Simulation summary

Experimentally, GeSe2 (amorphous) has an optical gap of 2.25 eV.
Q: What does G0W0 with the Wannier-Mott model (from r2SCAN) give for cristobalite-like germanium diselenide (I4̄2d, no. 122) (remark: estimated for the indirect exciton, with the direct one at 2.96 eV, and with the binding by the Wannier-Mott model)?
A: The computed E_g^opt (G0W0+BSE) is 2.72 eV.

Q: What does G0W0 with the Bethe-Salpeter equation (from r2SCAN) give for GeTe₂Se₂S₆O₁₈F₆ (P1̄, no. 2)?
A: The computed E_g^opt (G0W0+BSE) is 2.14 eV, the lowest direct exciton energy (G0W0+BSE) is 2.15 eV and the computed exciton binding energy E_b accounted for in the optical band gap is 1.63 eV.